First-principles data

tetragonal SbSe5Ta (space group No. 107) / PW91 / DOS within ~0.2 eV of EF 0.440 states/eV per atom
NbWS4, sheet, +1% biaxial strain in its plane / GFN1-xTB (tight binding) / DOS within ~0.2 eV of EF 0.842 states/eV per atom / elastic strain energy 2.286 meV atom⁻¹ / average in-plane stress (tensile positive) 0.957 N/m
monoclinic AlMg (space group No. 10), +0.5% uniaxial deformation along [001] / GGA-PBEsol / DOS within ~0.2 eV of EF 0.453 states/eV per atom / elastic strain energy 0.038 meV atom⁻¹ / uniaxial stress σ (positive in tension) 0.271 GPa
monoclinic AuIrMn3Mo3 (space group No. 6) / LDA / DOS within ~0.2 eV of EF 1.063 states/eV per atom
cubic CuIn2 (space group No. 225), relaxed from Fm-3m at 20 GPa / SCAN / DOS within ~0.2 eV of EF 0.238 states/eV per atom / average Fermi velocity 14.10 10⁵ m/s
monoclinic CoGe4Ni2Ti (space group No. 6) / GGA-PBEsol / DOS within ~0.2 eV of EF 0.571 states/eV per atom
Bi-IV / WC / DOS within ~0.2 eV of EF 0.526 states/eV per atom
orthorhombic CoIrRuW (space group No. 47) / GGA-PBE / DOS within ~0.2 eV of EF 0.515 states/eV per atom / average Fermi velocity 4.753 10⁵ m/s
cubic HgPd2Sc (space group No. 225) / GGA-PBE / DOS within ~0.2 eV of EF 0.597 states/eV per atom
trigonal PdS2 (space group No. 164) / SCAN / DOS within ~0.2 eV of EF 0.261 states/eV per atom
trigonal Al2C2Ti3V (space group No. 156) / TPSS / DOS within ~0.2 eV of EF 0.421 states/eV per atom
cubic NiSi2 (space group No. 225), under biaxial strain of +2% in the (111) plane / WC / DOS within ~0.2 eV of EF 0.319 states/eV per atom / average Fermi velocity 6.655 10⁵ m/s
rhombohedral CSiTaV (space group No. 160) / LDA (VWN) / DOS within ~0.2 eV of EF 0.898 states/eV per atom / average Fermi velocity 3.492 10⁵ m/s
orthorhombic N5Ti4Zr (space group No. 71) / GGA-PBE / DOS within ~0.2 eV of EF 0.401 states/eV per atom
monoclinic BaSb2 (space group No. 11) / GGA-PBEsol / DOS within ~0.2 eV of EF 0.200 states/eV per atom
RuFe2Co (space group P4/mmm) / SCAN / DOS within ~0.2 eV of EF 0.652 states/eV per atom / average Fermi velocity 3.185 10⁵ m/s / spin polarization near the Fermi level 17.67 % / maximum site-projected spin moment 3.080 Bohr magnetons
PdNb2Te6, sheet, -0.75% biaxial strain in its plane / r²SCAN / DOS within ~0.2 eV of EF 0.257 states/eV per atom / elastic strain energy 1.146 meV atom⁻¹ / average in-plane stress (tensile positive) -0.494 N/m
Ni4Hg3Sn3 (space group P2/m), +0.75% biaxial strain in the (001) plane / LDA / DOS within ~0.2 eV of EF 0.438 states/eV per atom / elastic strain energy 0.991 meV atom⁻¹ / average of the two in-plane principal stresses (tension taken as positive) 1.175 GPa
orthorhombic BiGaNi2 (space group No. 31), +0.75% uniaxial deformation along [001] / GGA-PBE / DOS within ~0.2 eV of EF 0.613 states/eV per atom / elastic strain energy 0.270 meV atom⁻¹ / uniaxial stress σ (positive in tension) 0.530 GPa
tetragonal GeInS4Sb (space group No. 119), at the lattice parameters of GeBiSbS4 / GGA-PBE / DOS within ~0.2 eV of EF 0.143 states/eV per atom
monoclinic NiSi4Ti2V (space group No. 6), at the lattice parameters of ZrTi2NiSi4 / GGA-PBEsol (remark: doubtful: the average over energy may be far from the value at the Fermi level itself, and can even change the other way) / DOS within ~0.2 eV of EF 0.652 states/eV per atom
TiMo2Si6 (space group C222) / r²SCAN / DOS within ~0.2 eV of EF 0.352 states/eV per atom
hexagonal PbS2V (space group No. 194), at the lattice parameters of TaPbS2 / GGA-PBEsol (remark: doubtful) / DOS within ~0.2 eV of EF 0.438 states/eV per atom
tetragonal NbO6Pb2Sn (space group No. 87), at the lattice parameters of Ba2NbSnO6 / TPSS / DOS within ~0.2 eV of EF 0.164 states/eV per atom